Computed values

At the r²SCAN+rVV10//rev-vdW-DF2 level, the reaction Al(N(CH3)2)3* → Al(N(CH3)2)2* + N(CH3)2* on Al-terminated RuAl(100) precovered with 1.9 acac per nm² (1.61 nm² cell, acac: acetylacetonate) (remark: the same calculation in rev-vdW-DF2 missed its lab check on clean surfaces' barriers; the barrier may be far too high, as the path may not begin at the reactant's lowest pose; the layer rearranges into a higher form than its reference, and a lower one may exist) shows an energy barrier for the surface reaction from the adsorbed initial state of 1.20 eV, a transition-state energy referenced to the vapour-phase reactant of -1.87 eV and a TS energy shift, covered minus clean surface, gas-referenced of 0.31 eV. According to optB88-vdW//rev-vdW-DF2, scission of surface-bound CCHCCH(O)CH$_2$CH$_2$CC into surface-bound CCCH$_2$CH$_2$CH(C)O and CHC on Ir(100) (remark: the same calculation in rev-vdW-DF2 missed its lab check) has an energy barrier for the surface reaction from the adsorbed initial state of 1.45 eV. According to rev-vdW-DF2, the reaction Hf(HCl)Cp2NCl* → HfCp2NCl* + HCl* on Hf/N-terminated HfN(100) (remark: this method missed its lab check; a reactant or product has no intact minimum) has an energy barrier for the surface reaction from the adsorbed initial state of 0.01 eV. At the optB88-vdW//rev-vdW-DF2 level, the reaction Hdmap* → dmap* + H* on Al-terminated Ni2Al3(10-11) (Hdmap: 1-dimethylamino-2-propanol, dmap: 1-dimethylamino-2-propoxide) (remark: the same calculation in rev-vdW-DF2 missed its lab check) shows an energy barrier for the surface reaction from the adsorbed initial state of 0.18 eV and a transition-state energy referenced to the vapour-phase reactant of -1.24 eV. At the rev-vdW-DF2 level, the reaction N2H4* → 2 NH2* on Ru(0001) precovered with 5.9 Cl per nm² (1.02 nm² cell) (remark: this method missed its lab check on clean surfaces' barriers) shows an energy barrier for the surface reaction from the adsorbed initial state of 0.49 eV, a reverse E$_a$ relative to isolated adsorbed products of 1.58 eV and a TS energy shift, covered minus clean surface, gas-referenced of 0.09 eV. At the optB88-vdW//rev-vdW-DF2 level, the reaction cyclo[CH2CH2CH2CH2CH2CH2]* → cyclo[CH2CH2CH2CH2CH2CH]* + H* on Rh(100) (remark: the same calculation in rev-vdW-DF2 missed its lab check) shows an energy barrier for the surface reaction from the adsorbed initial state of 0.55 eV and a transition-state energy referenced to the vapour-phase reactant of -0.29 eV. According to rev-vdW-DF2, the reaction Si3H8* → SiH3SiH2* + SiH3* on Si-terminated IrSi(011) (axes b < a < c) precovered with 5.1 F per nm² (1.57 nm² cell) (remark: this method missed its lab check on clean surfaces' barriers; an adsorbed state may be short-lived; it may split as it lands; the surface itself rearranges; only an estimate, as no saddle converged; further bonds break past the saddle) has an energy barrier for the surface reaction from the adsorbed initial state of 0.26 eV. According to optB88-vdW//rev-vdW-DF2, the elementary step MoBr$_4$* → MoBr$_3$* + Br* on O-covered Mo(110) with 10.7 preadsorbed O atoms per nm² (supercell area of 1.12 nm²) (remark: the same calculation in rev-vdW-DF2 missed its lab check on clean surfaces' barriers; a bond is so stretched that an adsorbate may be little more than its pieces; the layer rearranges into a higher form than its reference, and a lower one may exist; it may split as it lands; the layer has a lower arrangement that the search missed) has an energy barrier for the surface reaction from the adsorbed initial state of 0.05 eV.